Q: What does HSE06-D3(BJ) on r2SCAN+rVV10 geometries give for a single F atom on freestanding 1L h-BN with one V_B defect (at the TS for diffusion through the layer)?
A: The size of the largest atomic moment that opposes the main one (in its PAW sphere) is 0.64 μB, the size of the largest atomic moment (in its PAW sphere) is 0.64 μB and the theoretical gap between the filled and empty levels at Γ (in a periodic sheet of 71 atoms) is 3.61 eV.